DFT results

Q: What does RPBE give for RhTi (P4/mmm)?
A: The site-resolved spin magnetic moment of Ti is 0.00 μ_B.

Task: estimate the revPBE result for Na2Ti2Sb2O (I4/mmm).
Answer: site-resolved spin magnetic moment of Ti 0.39 μ_B

Q: What does r2SCAN give for orthorhombic PdTi martensite?
A: The site-resolved spin magnetic moment of Ti is 0.71 μ_B.

Q: What does LAK give for TiOBr (Pmmn)?
A: The site-resolved spin magnetic moment of Ti is 0.68 μ_B.